Simulation summary

Task: estimate the rev-vdW-DF2 result for Mg2CdHg4S7 (R3m) (remark: doubtful: it includes the strain energy of another functional's geometry).
Answer: E_form -0.6 eV atom⁻¹

Q: What does HSE give for Hf2Pt3Al (R-3m)?
A: The E_form is -1.1 eV atom⁻¹.

Q: What does LAK give for SbGaPAs (R3m) (remark: doubtful: it includes the strain energy of another functional's geometry)?
A: The E_form is 0.0 eV atom⁻¹.

Q: What does RPA@r2SCAN give for AlZn2Nb (P4/mmm)?
A: The E_form is -0.3 eV atom⁻¹.

Q: What does HSE give for Ti2Ta3N5 (P-6m2) (remark: doubtful: it includes the strain energy of another functional's geometry)?
A: The E_form is -1.4 eV atom⁻¹.

Task: estimate the GGA-PBEsol result for Ca2BaO3 (Immm).
Answer: E_form -2.8 eV atom⁻¹

Q: What does HSE give for W3V2TaC3 (P3m1) (remark: doubtful: it includes the strain energy of another functional's geometry)?
A: The E_form is -0.4 eV atom⁻¹.

Q: What does r2SCAN+rVV10 give for CdPb2O2Cl2 (C2/m)?
A: The E_form is -1.4 eV atom⁻¹.

Task: estimate the GGA-PBEsol result for RhPdBaGe2 (I-4m2).
Answer: E_form -0.7 eV atom⁻¹

Task: estimate the PBEsol+D3 result for SbGaSSe2 (R3m).
Answer: E_form -0.4 eV atom⁻¹

Task: estimate the vdW-DF result for PbCl2F (I4/mmm).
Answer: E_form -1.3 eV atom⁻¹

Task: estimate the PET-OMAD-S (machine-learned potential) result for Al3GaP2N2 (I4/mmm).
Answer: E_form -0.1 eV atom⁻¹